* Sr2CrNbO6 [C2/m], spins ferromagnetic: DFT (PBEsol) magnetization M 0.30 μB per atom
* KGdSSe [R3m, rhombohedral]: r2SCAN meta-GGA magnetization M 1.75 μB per atom
* Rh2CoBi [I4/mmm, tetragonal]: r2SCAN meta-GGA magnetization M 0.58 μB per atom
* InCrO2 [C2/m, monoclinic], +1.5% biaxial strain in the (010) plane: WC magnetization M 0.00 μB per atom
* LiLa2RuO6 [P21/c, monoclinic]: AM05 magnetization M 0.30 μB per atom
* NiRuF6 [P312, trigonal], -3% uniaxial strain along [1-100]: OFR2 magnetization M 0.50 μB per atom
* V2S3Se [P3m1, trigonal], on the lattice of Cr2S3Se: r2SCAN+rVV10 magnetization M 0.32 μB per atom
* Co2RuAl4 [R3m, rhombohedral]: r2SCAN+rVV10 magnetization M 0.46 μB per atom